DFT results

- Ge–H bond cleavage in the germanium cluster model Ge(GeH₃)₃-H by NH₂O⁻ in aqueous solution, 3 additional explicit water molecules, 1 M etchant, direct pathway without adduct formation: ωB97M-V/SMD//B3LYP-D4 (remark: this method missed its lab check; ωB97M-V's barriers for Ge and SiGe are far above those from measured etch rates) in vacuo electronic energy contribution to the free energy of activation at 25 °C 49.4 kJ/mol, continuum solvation contribution to the Gibbs energy of activation at 25 °C 34.4 kJ/mol, ΔZPE‡ at 25 °C -10.2 kJ/mol, ΔH‡_thermal (25 °C, excl. ZPE) 5.1 kJ/mol, entropic barrier −TΔS‡ at 25 °C 44.0 kJ/mol
- neutral Si–N hydrolysis of Si(NH₂)₃-NH₂ (Si3N4 cluster model) in water, 4 additional explicit water molecules, pure water, associative mechanism: ωB97M-V/SMD//B3LYP-D4 (remark: this method missed its lab check; ωB97M-V's Si-N barriers are far below those from measured etch rates) in vacuo electronic energy contribution to the free energy of activation at 25 °C 34.4 kJ/mol, continuum solvation contribution to the Gibbs energy of activation at 25 °C -16.8 kJ/mol, ΔZPE‡ at 25 °C 9.4 kJ/mol, ΔH‡_thermal (25 °C, excl. ZPE) -3.1 kJ/mol, entropic barrier −TΔS‡ at 25 °C 51.7 kJ/mol
- HF-induced splitting of SiF₃-N(CH₃)SiH₃ (SiCN model cluster) at its Si–N bond under aqueous conditions, explicit solvation by 3 further H2O, 1 mol dm⁻³ etchant, by an associative mechanism: ωB97M-V/SMD//B3LYP-D4 (remark: this method missed its lab check; ωB97M-V's Si-N barriers are far below those from measured etch rates) in vacuo electronic energy contribution to the free energy of activation at 25 °C 92.6 kJ/mol, continuum solvation contribution to the Gibbs energy of activation at 25 °C -31.4 kJ/mol, ΔZPE‡ at 25 °C -8.3 kJ/mol, ΔH‡_thermal (25 °C, excl. ZPE) 0.4 kJ/mol, entropic barrier −TΔS‡ at 25 °C -3.9 kJ/mol
- water attack on B(OH)₂–OSi(OH)₃ with B–O bond rupture in the aqueous phase (molecular model of borosilicate glass), no additional explicit waters, 1 M etchant, direct pathway without adduct formation: ωB97M-V/SMD//B3LYP-D4 (remark: this method missed its lab check) in vacuo electronic energy contribution to the free energy of activation at 25 °C 135.9 kJ/mol, continuum solvation contribution to the Gibbs energy of activation at 25 °C -33.2 kJ/mol, ΔZPE‡ at 25 °C 9.0 kJ/mol, ΔH‡_thermal (25 °C, excl. ZPE) -5.0 kJ/mol, entropic barrier −TΔS‡ at 25 °C 33.6 kJ/mol
- cleavage of the Zn–O bond in the Zn(OH)(H₂O)₂–OSn(OH)₃ cluster (a model of In, Ga, Zn or Sn oxide, e.g. IGZO or ITO) by aqueous OH⁻, 3 additional explicit water molecules, 1 M etchant, hydrolysis: ωB97M-V/SMD//B3LYP-D4 (remark: this method missed its lab check; the metal has fewer neighbors than in many solids, so may react far more easily than its film; the metal may hold too few waters; ωB97M-V's barriers on metals are below measured ones; forms with a further bridge, which can be much lower, were left out) in vacuo electronic energy contribution to the free energy of activation at 25 °C 130.4 kJ/mol, continuum solvation contribution to the Gibbs energy of activation at 25 °C -84.2 kJ/mol, ΔZPE‡ at 25 °C -7.5 kJ/mol, ΔH‡_thermal (25 °C, excl. ZPE) 2.6 kJ/mol, entropic barrier −TΔS‡ at 25 °C -5.9 kJ/mol
- germanium Ge-Ge bond oxidation (aqueous, oxidizer H₂O₂, cluster model GeH₂(GeH₃)-GeH₃), 2 extra explicit waters, c(etchant) = 1 mol/L, oxidation in one step: ωB97M-V/SMD//B3LYP-D4 (remark: this method missed its lab check; ωB97M-V's barriers for Ge and SiGe are far above those from measured etch rates) in vacuo electronic energy contribution to the free energy of activation at 25 °C 155.8 kJ/mol, continuum solvation contribution to the Gibbs energy of activation at 25 °C -31.1 kJ/mol, ΔZPE‡ at 25 °C -3.4 kJ/mol, ΔH‡_thermal (25 °C, excl. ZPE) 3.5 kJ/mol, entropic barrier −TΔS‡ at 25 °C 42.6 kJ/mol
- attack of H₃PO₄ on Si(OH)₃-OTi(OH)₃ (a cluster representing titanium silicate) that breaks the Si–O bond in water, explicit solvation by 3 further H2O, 1 mol dm⁻³ etchant, by an associative mechanism: ωB97M-V/SMD//B3LYP-D4 (remark: this method missed its lab check; the metal has fewer neighbors than in many solids, so may react far more easily than its film; the metal may hold too few waters; forms with a further bridge, which can be much lower, were left out) in vacuo electronic energy contribution to the free energy of activation at 25 °C 178.0 kJ/mol, continuum solvation contribution to the Gibbs energy of activation at 25 °C -114.1 kJ/mol, ΔZPE‡ at 25 °C -3.9 kJ/mol, ΔH‡_thermal (25 °C, excl. ZPE) 1.1 kJ/mol, entropic barrier −TΔS‡ at 25 °C -2.5 kJ/mol
- the aqueous cleavage of the Si-N bond of Si(NHSiH3)2(NH2)-NH2 (a cluster model of silicon nitride) by H3PO4 with H3O⁺, 3 further explicit waters, etchant at 1 mol/L, its parts already together, associative path: ωB97M-V/SMD//B3LYP-D4 (remark: this method missed its lab check; ωB97M-V's Si-N barriers are far below those from measured etch rates) in vacuo electronic energy contribution to the free energy of activation at 25 °C -41.2 kJ/mol, continuum solvation contribution to the Gibbs energy of activation at 25 °C 79.3 kJ/mol, ΔZPE‡ at 25 °C -10.8 kJ/mol, ΔH‡_thermal (25 °C, excl. ZPE) 1.9 kJ/mol, entropic barrier −TΔS‡ at 25 °C -4.5 kJ/mol
- the aqueous cleavage of the Si-N bond of SiF3-NHSi(NH2)3 (a cluster model of silicon nitride) by H3PO4, 3 further explicit waters, etchant at 1 mol/L, associative path: ωB97M-V/SMD//B3LYP-D4 (remark: this method missed its lab check; ωB97M-V's Si-N barriers are far below those from measured etch rates) in vacuo electronic energy contribution to the free energy of activation at 25 °C 38.1 kJ/mol, continuum solvation contribution to the Gibbs energy of activation at 25 °C 5.4 kJ/mol, ΔZPE‡ at 25 °C -11.1 kJ/mol, ΔH‡_thermal (25 °C, excl. ZPE) -2.7 kJ/mol, entropic barrier −TΔS‡ at 25 °C 6.2 kJ/mol
- cleavage of the In–O bond of the indium silicate cluster model In(OH)₂(H₂O)-OSi(OH)₃ by HF₂⁻ in water, microsolvated by 3 extra waters, 1 mol/L etchant, metal binds the entering ligand first: ωB97M-V/SMD//B3LYP-D4 (remark: this method missed its lab check; the metal has fewer neighbors than in many solids, so may react far more easily than its film; the metal may hold too few waters; ωB97M-V's barriers on metals are below measured ones; forms with a further bridge, which can be much lower, were left out) in vacuo electronic energy contribution to the free energy of activation at 25 °C 14.9 kJ/mol, continuum solvation contribution to the Gibbs energy of activation at 25 °C 21.4 kJ/mol, ΔZPE‡ at 25 °C -2.9 kJ/mol, ΔH‡_thermal (25 °C, excl. ZPE) -2.4 kJ/mol, entropic barrier −TΔS‡ at 25 °C 4.3 kJ/mol
- aqueous cleavage of the Si-C bond of SiF3-CH=CH2 (a cluster model of a low-k film, as made or after a plasma) by acid hydrolysis with H3O⁺, explicit solvation by 3 further H2O, 1 mol dm⁻³ etchant, by an associative mechanism: ωB97M-V/SMD//B3LYP-D4 (remark: this method missed its lab check; probably too high, as the hydronium must stay beside the bond) in vacuo electronic energy contribution to the free energy of activation at 25 °C 138.9 kJ/mol, continuum solvation contribution to the Gibbs energy of activation at 25 °C -53.9 kJ/mol, ΔZPE‡ at 25 °C 2.3 kJ/mol, ΔH‡_thermal (25 °C, excl. ZPE) -6.9 kJ/mol, entropic barrier −TΔS‡ at 25 °C 67.9 kJ/mol
- Zr–O bond cleavage by F⁻ in the zirconium silicate cluster model ZrF₃-OSi(OH)₃ in aqueous solution, microsolvated by 3 extra waters, 1 mol/L etchant, metal binds the entering ligand first: ωB97M-V/SMD//B3LYP-D4 (remark: this method missed its lab check; rough, as its top isn't a saddle; the metal has fewer neighbors than in many solids, so may react far more easily than its film; the metal may hold too few waters; ωB97M-V's barriers on metals are below measured ones; forms with a further bridge, which can be much lower, were left out) in vacuo electronic energy contribution to the free energy of activation at 25 °C 12.1 kJ/mol, continuum solvation contribution to the Gibbs energy of activation at 25 °C 50.2 kJ/mol, ΔZPE‡ at 25 °C -7.5 kJ/mol, ΔH‡_thermal (25 °C, excl. ZPE) 0.2 kJ/mol, entropic barrier −TΔS‡ at 25 °C -2.1 kJ/mol
- the aqueous cleavage of the Mo-O bond of MoO2(OH)-OMoO2OH (a cluster model of MoO3) by H3PO4, no further explicit waters, etchant at 1 mol/L, a path on which the metal first binds the new group: ωB97M-V/SMD//B3LYP-D4 (remark: this method missed its lab check; the metal has fewer neighbors than in many solids, so may react far more easily than its film; the metal may hold too few waters; ωB97M-V's barriers on metals are below measured ones; forms with a further bridge, which can be much lower, were left out) in vacuo electronic energy contribution to the free energy of activation at 25 °C 58.1 kJ/mol, continuum solvation contribution to the Gibbs energy of activation at 25 °C -14.4 kJ/mol, ΔZPE‡ at 25 °C -6.6 kJ/mol, ΔH‡_thermal (25 °C, excl. ZPE) 0.0 kJ/mol, entropic barrier −TΔS‡ at 25 °C -1.3 kJ/mol
- HF-induced splitting of Ti(OH)₃-OTi(OH)₃ (TiO₂ model cluster) at its Ti–O bond under aqueous conditions, microsolvated by 4 extra waters, 1 mol/L etchant, metal binds the entering ligand first: ωB97M-V/SMD//B3LYP-D4 (remark: this method missed its lab check; the metal has fewer neighbors than in many solids, so may react far more easily than its film; the metal may hold too few waters; ωB97M-V's barriers on metals are below measured ones; forms with a further bridge, which can be much lower, were left out) in vacuo electronic energy contribution to the free energy of activation at 25 °C 39.2 kJ/mol, continuum solvation contribution to the Gibbs energy of activation at 25 °C -3.7 kJ/mol, ΔZPE‡ at 25 °C 4.8 kJ/mol, ΔH‡_thermal (25 °C, excl. ZPE) -2.9 kJ/mol, entropic barrier −TΔS‡ at 25 °C 4.5 kJ/mol
- Si-N bond-breaking reaction in wet etching of silicon nitride by aqueous H₃PO₄ plus H₃O⁺ (cluster model Si(NH₂)(OH)₂-N(SiH₃)₂), associative mechanism, 3 additional explicit waters, preformed etchant complex at 1 mol/L: ωB97M-V/SMD//B3LYP-D4 (remark: this method missed its lab check; probably overstates the barrier, as another protonated group would leave first; ωB97M-V's Si-N barriers are far below those from measured etch rates) in vacuo electronic energy contribution to the free energy of activation at 25 °C 120.9 kJ/mol, continuum solvation contribution to the Gibbs energy of activation at 25 °C -79.2 kJ/mol, ΔZPE‡ at 25 °C -2.8 kJ/mol, ΔH‡_thermal (25 °C, excl. ZPE) -6.9 kJ/mol, entropic barrier −TΔS‡ at 25 °C 15.8 kJ/mol
- aqueous oxalic acid attack breaking the Ta-O bond of TaO(OH)₂-OTaO(OH)₂ (Ta₂O₅ cluster model), microsolvated by 3 extra waters, 1 mol/L etchant, metal binds the entering ligand first: ωB97M-V/SMD//B3LYP-D4 (remark: this method missed its lab check; the metal has fewer neighbors than in many solids, so may react far more easily than its film; the metal may hold too few waters; ωB97M-V's barriers on metals are below measured ones; forms with a further bridge, which can be much lower, were left out) in vacuo electronic energy contribution to the free energy of activation at 25 °C 82.5 kJ/mol, continuum solvation contribution to the Gibbs energy of activation at 25 °C -24.3 kJ/mol, ΔZPE‡ at 25 °C 1.7 kJ/mol, ΔH‡_thermal (25 °C, excl. ZPE) -2.2 kJ/mol, entropic barrier −TΔS‡ at 25 °C 3.6 kJ/mol
- the aqueous cleavage of the Si-H bond of SiH2(GeH3)-H (a cluster model of SiGe) by water (helped by H3PO4), 3 further explicit waters, etchant at 1 mol/L, direct path with no adduct: ωB97M-V/SMD//B3LYP-D4 (remark: this method missed its lab check) in vacuo electronic energy contribution to the free energy of activation at 25 °C 91.4 kJ/mol, continuum solvation contribution to the Gibbs energy of activation at 25 °C -4.2 kJ/mol, ΔZPE‡ at 25 °C -0.4 kJ/mol, ΔH‡_thermal (25 °C, excl. ZPE) -1.7 kJ/mol, entropic barrier −TΔS‡ at 25 °C 53.0 kJ/mol
- cleavage of the Si–O bond by aqueous OH⁻ in the Si(OSiH₃)(OH)₂-OSiH₃ cluster model of SiO₂, explicit solvation by 4 further H2O, 1 mol dm⁻³ etchant, by an associative mechanism: ωB97M-V/SMD//B3LYP-D4 (remark: this method missed its lab check) in vacuo electronic energy contribution to the free energy of activation at 25 °C 49.1 kJ/mol, continuum solvation contribution to the Gibbs energy of activation at 25 °C 6.5 kJ/mol, ΔZPE‡ at 25 °C 1.4 kJ/mol, ΔH‡_thermal (25 °C, excl. ZPE) -4.8 kJ/mol, entropic barrier −TΔS‡ at 25 °C 11.5 kJ/mol
- Ta–O bond cleavage in TaO(OH)₂-OTaO(OH)₂ (Ta₂O₅ cluster model) by two HF molecules in aqueous solution, 3 extra explicit H2O, [preassociated etchant] = 1 M, via initial coordination of the entering group to the metal: ωB97M-V/SMD//B3LYP-D4 (remark: this method missed its lab check; rough, as its top isn't a saddle; the metal has fewer neighbors than in many solids, so may react far more easily than its film; the metal may hold too few waters; ωB97M-V's barriers on metals are below measured ones; forms with a further bridge, which can be much lower, were left out) in vacuo electronic energy contribution to the free energy of activation at 25 °C 124.5 kJ/mol, continuum solvation contribution to the Gibbs energy of activation at 25 °C -55.0 kJ/mol, ΔZPE‡ at 25 °C 1.2 kJ/mol, ΔH‡_thermal (25 °C, excl. ZPE) -1.2 kJ/mol, entropic barrier −TΔS‡ at 25 °C 0.4 kJ/mol
- the aqueous cleavage of the Si-N bond of Si(NH2)2(OH)-N(SiH3)2 (a cluster model of silicon nitride) by two HF, 3 further explicit waters, etchant at 1 mol/L, its parts already together, associative path: ωB97M-V/SMD//B3LYP-D4 (remark: this method missed its lab check; probably overstates the barrier, as another protonated group would leave first; ωB97M-V's Si-N barriers are far below those from measured etch rates) in vacuo electronic energy contribution to the free energy of activation at 25 °C 73.7 kJ/mol, continuum solvation contribution to the Gibbs energy of activation at 25 °C 12.6 kJ/mol, ΔZPE‡ at 25 °C -11.6 kJ/mol, ΔH‡_thermal (25 °C, excl. ZPE) -4.8 kJ/mol, entropic barrier −TΔS‡ at 25 °C 9.6 kJ/mol
- aqueous cleavage of the Ge-H bond of Ge(GeH3)3-H (a cluster model of germanium) by acid hydrolysis with H3O⁺, 3 additional explicit water molecules, 1 M etchant, direct pathway without adduct formation: ωB97M-V/SMD//B3LYP-D4 (remark: this method missed its lab check; ωB97M-V's barriers for Ge and SiGe are far above those from measured etch rates) in vacuo electronic energy contribution to the free energy of activation at 25 °C 65.3 kJ/mol, continuum solvation contribution to the Gibbs energy of activation at 25 °C 21.3 kJ/mol, ΔZPE‡ at 25 °C 0.6 kJ/mol, ΔH‡_thermal (25 °C, excl. ZPE) -0.3 kJ/mol, entropic barrier −TΔS‡ at 25 °C 56.4 kJ/mol
- aqueous-phase B–O bond breaking in the BF₂-OSi(OH)₃ borosilicate-glass cluster model by HF and HCl, associative mechanism, 3 additional explicit waters, preformed etchant complex at 1 mol/L: ωB97M-V/SMD//B3LYP-D4 (remark: this method missed its lab check; rough, as its top isn't a saddle) in vacuo electronic energy contribution to the free energy of activation at 25 °C 27.7 kJ/mol, continuum solvation contribution to the Gibbs energy of activation at 25 °C 59.2 kJ/mol, ΔZPE‡ at 25 °C -11.8 kJ/mol, ΔH‡_thermal (25 °C, excl. ZPE) 5.0 kJ/mol, entropic barrier −TΔS‡ at 25 °C -12.8 kJ/mol
- the aqueous oxidation of the Si-Ge bond of SiH2(OH)-GeH3 (a cluster model of SiGe) by ClO⁻, 3 further explicit waters, etchant at 1 mol/L, one-step oxidation: ωB97M-V/SMD//B3LYP-D4 (remark: this method missed its lab check; only the oxidant's O transfer was searched, and its Cl transfer may be much faster; ωB97M-V's barriers for Ge and SiGe are far above those from measured etch rates) in vacuo electronic energy contribution to the free energy of activation at 25 °C -92.2 kJ/mol, continuum solvation contribution to the Gibbs energy of activation at 25 °C 55.9 kJ/mol, ΔZPE‡ at 25 °C 13.3 kJ/mol, ΔH‡_thermal (25 °C, excl. ZPE) -3.5 kJ/mol, entropic barrier −TΔS‡ at 25 °C 60.3 kJ/mol
- aqueous OH⁻ cleaving the Si-Si bond of Si(OH)₃-SiH₂BH₃⁻ (boron-doped Si, cluster model), explicit solvation by 3 further H2O, 1 mol dm⁻³ etchant, by an associative mechanism: ωB97M-V/SMD//B3LYP-D4 (remark: this method missed its lab check; continuum solvation is poor at so high a charge) in vacuo electronic energy contribution to the free energy of activation at 25 °C 82.2 kJ/mol, continuum solvation contribution to the Gibbs energy of activation at 25 °C -6.4 kJ/mol, ΔZPE‡ at 25 °C 0.9 kJ/mol, ΔH‡_thermal (25 °C, excl. ZPE) -3.7 kJ/mol, entropic barrier −TΔS‡ at 25 °C 7.3 kJ/mol
- HF-induced splitting of SiH(GeH₃)F-GeH₃ (SiGe model cluster) at its Si–Ge bond under aqueous conditions, explicit solvation by 3 further H2O, 1 mol dm⁻³ etchant, by an associative mechanism: ωB97M-V/SMD//B3LYP-D4 (remark: this method missed its lab check; ωB97M-V's barriers for Ge and SiGe are far above those from measured etch rates) in vacuo electronic energy contribution to the free energy of activation at 25 °C 79.1 kJ/mol, continuum solvation contribution to the Gibbs energy of activation at 25 °C -58.9 kJ/mol, ΔZPE‡ at 25 °C 3.4 kJ/mol, ΔH‡_thermal (25 °C, excl. ZPE) 1.8 kJ/mol